Mn3Co intermetallic [P4/mmm, #123] was studied in r2SCAN, where its volume-normalized absorption cross section of a small nanosphere in water (400–700 nm) equals 10 μm²/μm³ and its volume-normalized absorption cross section of a small nanosphere in water (700–1350 nm) equals 5.7 μm²/μm³.